| Compound | Symmetry | Case | Functional | Remark | Result |
|---|---|---|---|---|---|
| CeC3O6H3 | R3m, no. 160 | C(i)^{0} defect, 26-atom supercell, elemental reference states | MACE-MPA-0 (machine-learned potential) | - | defect formation energy 2.42 eV |
| Hf2GaC | R-3m | (11-20) surface, 4.9 Å film | hybrid DFT (HSE06) | doubtful: it includes the strain energy of another functional's geometry | surface energy 2.58 J/m2 |